HISS gives Sc6Co3NiZn2 (#107) (remark: doubtful) a mixing enthalpy with respect to P4/mmm Sc3Co2Zn and P4/mmm Sc3Ni2Zn of -26.62 meV/atom.